Calculated properties

trigonal TiZrHfN3 (space group P3m1, #156) by DFT (PBE) → average DOS within approximately ±0.4 eV of the Fermi level 0.353 states/eV per atom
chalcopyrite InAgSe2 (space group I-42d, #122), neutral Ag-on-Se antisite defect, relative to the pure elements, supercell of 32 atoms by SevenNet-0 (machine-learned potential) → formation enthalpy 2.1 eV
zinc-blende SiGe by DFT (PBE) → average volume per atom 22 Å^3/atom
rhombohedral GeSb2Te4 (space group R3m, #160), substitutional Al impurity at the Ge site, sublattice concentration 1/4 by rev-vdW-DF2 → substitution energy -0.3 eV
triclinic ZnSn3O4 (space group P-1, #2) by MACE-MPA-0 (machine-learned potential) (remark: doubtful: it relaxed to a cell whose proportions differ from the given one's by over 8%) → enthalpy of formation -1.4 eV/atom
In2GaAs3 (space group I-4m2), (100) surface, 8.3 Å film by rev-vdW-DF2 → IP 5.0 eV
tetragonal Al5Cu4Fe (space group P4/mmm, #123) by DFT (PBEsol) → lowest q = 0 optical phonon frequency ν_opt (minus sign if imaginary) 84.75 cm⁻¹
1T-HfSe2, neutral H interstitial defect, (0001) biaxial strain ε = +0.8%, 27-atom cell, Hf-rich limit by MACE-MPA-0+D3(BJ) (machine-learned potential) → formation enthalpy 0.6 eV
trigonal VSi2 (space group P3_112, #151) by DFT (PBEsol) → average DOS within approximately ±0.4 eV of the Fermi level 0.464 states/eV per atom
orthorhombic Al3Mg (space group Cmmm, #65), substitutional Zn impurity at the Al site (next to 8 Al and 4 Mg), sublattice concentration 1/24 by DFT (PBE) (remark: doubtful: it includes the strain energy of another functional's geometry) → substitution energy 0.0 eV
monoclinic Ga4InSb5 (space group Cm, #8), substitutional Zn impurity at the Ga site (site 3 of 4), sublattice concentration 1/12 by DFT (PBEsol) (remark: doubtful) → substitution energy 0.3 eV
Al2Cd (space group I4/mmm), (100) surface, 10.6 Å film by DFT (PBE) → surface energy γ 0.6 J/m2